Simulation summary

crystal  symmetry  measured  functional  result
antifluorite Rb₂O  -  a = 6.74 Å (fluorite, X-ray diffraction)  vdW-DF-cx  lattice constant a 6.717 Å
1T-PdTe₂  -  a = 4.04 Å (CdI2 type)  RPBE  lattice constant a 4.137 Å; lattice constant c 5.313 Å
Al₂FeO₄  No. 227  a = 8.1 Å (spinel, 298 K)  DFT-PBEsol  lattice constant a 8.129 Å
YbB6  Pm-3m  a = 4.14 Å (cubic)  r2SCAN-L  lattice constant a 4.110 Å